DFT results

compound	space group	case	functional	Ga-N bond length (most elongated bond of this type) under a shear strain of 17.5% [Å]	Ga-N bond length (most elongated bond of this type) under a shear strain of 21% [Å]	Ga-N bond length (most elongated bond of this type) under a shear strain of 24.5% [Å]	Ga-N bond length (most elongated bond of this type) under a shear strain of 28% [Å]	Ga-N bond length (most elongated bond of this type) under a shear strain of 31.5% [Å]	Ga-N bond length (most elongated bond of this type) under a shear strain of 35% [Å]
GaN (gallium mononitride)	#216	shear plane (111), shear direction [1-10], remaining stresses zero	r2SCAN meta-GGA	1.969	1.976	1.984	1.994	2.005	2.018